Simulation summary

MoZrN₂ (P6̄m2); PET-OMAD-S (machine-learned potential); B_0 277 GPa
zincblende zinc telluride; PBEsol+D3(BJ); B_0 56 GPa; vs measured: bulk modulus = 51 GPa (cubic ZnS type, mean cation polyhedral modulus, equals crystal's by symmetry)
HfSnSi2O8 (I-4m2); MACE-MPA-0 (machine-learned potential); B_0 205 GPa
CdZnSe₂ (R3m); Stillinger-Weber (force field); B_0 60 GPa
LiAuO (I4/mmm); r²SCAN+D3(BJ)-ATM; B_0 82 GPa
WMo₃S₈ (P6̄m2); rVV10; B_0 58 GPa
LiCrSSe (R3m); PET-OMat-S (machine-learned potential); B_0 55 GPa
ScPtSb (F4̄3m), in the ScNiSb lattice; GGA-PBEsol; B_0 226 GPa
InGa2P2As (Imm2); PET-MAD-S 1.6 (machine-learned potential); B_0 69 GPa
InAgO (P4/mmm); SevenNet-l3i5 (machine-learned potential); B_0 49 GPa
γ′-TaCo₃; PET-OMat-S (machine-learned potential); B_0 225 GPa
TaNb₃Se₈ (P2/m); GFN1-xTB (tight binding); B_0 55 GPa